a 2-atom Mn cluster on Ir(111), lowest flat-lying form; r²SCAN+rVV10; minimum Mn–Mn distance within the cluster: 2.94 Å; shortest distance to a surface Ir atom: 2.51 Å; total Bader charge of the cluster: 1.44 e; ms of the cluster (Hirshfeld, net): 0.0 Bohr magnetons; cluster–substrate binding energy excluding the relaxation of the detached cluster (positive = bound): 7.44 eV
Mn_2 cluster on α-cristobalite SiO2(101) (2.4 OSiMe3/nm², 2.4 OH/nm²), lowest-energy structure lying parallel to the surface; r²SCAN+rVV10 (remark: may include a change of the surface itself; an atom lies within the surface); minimum Mn–Mn distance within the cluster: 2.61 Å; shortest distance to a surface O atom: 2.34 Å; total Bader charge of the cluster: 0.24 e; ms of the cluster (Hirshfeld, net): 9.7 Bohr magnetons; cluster–substrate binding energy excluding the relaxation of the detached cluster (positive = bound): 0.60 eV